First-principles data

Compound	Symmetry	Case	Functional	Remark	γ_surf [J m⁻²]	expt.
zinc-blende ZnSe	F-43m	(110) surface, 8.0 Å film	SevenNet-l3i5 (machine-learned potential)	-	0.4	surface energy 0.6 J/m² ((110) face, fracture energy, fracture experiments)
V	Im-3m	(110) surface, 12.6 Å film	PET-OMAD-S (machine-learned potential)	-	2.4	V (bcc, Im-3m): mean surface energy 2.5 J/m²
zinc-blende ZnS(110)	F-43m	7.7 Å thick film	PET-OMAD-S+D3(BJ) (machine-learned potential)	-	0.8	-
B20 NiSi(001)	-	11.2 Å thick film	PET-MAD-S 1.6 (machine-learned potential)	-	0.9	-
orthorhombic ZnGeN₂(100)	Pna2₁	8.1 Å thick film	PBEsol	-	1.7	-
InGa₂As₃(010)	Imm2	12.2 Å thick film	PBE	-	0.5	-
AlInO₃(10-10)	P6₃/mmc	5.7 Å thick film	rev-vdW-DF2	doubtful: it includes the strain energy of another functional's geometry	1.0	-
Sn₂Sb₂Se₅(010)	Cm	11.8 Å thick film	LDA	doubtful: it includes the strain energy of another functional's geometry	0.3	-
BaFe₂PAs(100)	I4mm	3.8 Å thick film	PBEsol	doubtful	1.5	-
InGaN2	P3m1	(11-20) surface, 6.7 Å film	PBE+D4	doubtful: it includes the strain energy of another functional's geometry	1.6	-
ordered KBr₀.₅I₀.₅(110)	P4/mmm	8.9 Å thick film	PBE	-	0.1	-
cinnabar HgTe(10-10)	-	15.1 Å thick film	LDA	doubtful: it includes the strain energy of another functional's geometry	0.6	-
KF	Fm-3m	(110) surface, 3.8 Å film	SevenNet-0 (machine-learned potential)	-	0.4	-
NiPdSi(110)	F-43m	3.9 Å thick film	PET-OMat-S (machine-learned potential)	-	1.4	-
ZrTiN(100)	Pmn2₁	6.4 Å thick film	PET-OMat-S (machine-learned potential)	-	2.1	-
Ni₃Sn₂Sb₂(110)	C2/m	11.3 Å thick film	vdW-DF-cx	doubtful: it includes the strain energy of another functional's geometry	1.2	-